DFT results

| Crystal | Space group | Theory | Remark | Energy of formation [eV per atom] |
|---|---|---|---|---|
| In5GaSe6 | Cm | PET-OMat-S+D3(BJ) (machine-learned potential) | - | -0.5 |
| Cs2Y2S3Te | P3m1 | r2SCAN | - | -2.0 |
| HfZrSi4C6 | Cm | r2SCAN | - | -0.2 |
| AgTlSnF6 | P312 | r2SCAN | - | -2.2 |
| Ca4TaNbAs6 | C2 | HSE06 | doubtful: it includes the strain energy of another functional's geometry | -0.8 |
| Ta2VC3 | P-3m1 | revTPSS | - | -0.7 |
| Sc4YAlN6 | Amm2 | PET-OMat-S (machine-learned potential) | - | -1.7 |
| HfTiMnPt | P4mm | r2SCAN | - | -0.6 |
| Mg2Zn2SeS3 | C2 | BEEF-vdW | - | -1.1 |
| La2NiGa3 | Pmm2 | PET-OMat-S (machine-learned potential) | - | -0.6 |
| K2PtP2 | Cmcm | HSE06 | doubtful: it includes the strain energy of another functional's geometry | -0.6 |
| Gd2Co2Si3Ge3 | C2 | MACE-MPA-0 (machine-learned potential) | - | -0.6 |
| stannite Cu2HgGeTe4 | I-42m | r2SCAN+SOC | doubtful: it includes the strain energy of another functional's geometry | -0.2 |
| Ti4ZrV3C4 | R3m | HSE06 | - | -0.6 |
| AgInRuH6 | P312 | r2SCAN | - | 0.1 |
| In3AlAs2Sb2 | Cmm2 | PBEsol | - | -0.1 |